{"formula": "O vacancy plus N close to the interface between SiO2 and a polar face of Al0.25Ga0.75N", "case": "interface 1, a-SiO2 on the metal face of Al0.25Ga0.75N(0001), 1.0 Å into the SiO2", "xc": "hybrid DFT (HSE06)", "remark": "one site in one model; shallow levels aren't counted", "preferred charge state in the p-type limit (Fermi level at the Al0.25Ga0.75N VBM) [e]": 2, "q (EF at Al0.25Ga0.75N CBM) [e]": -1}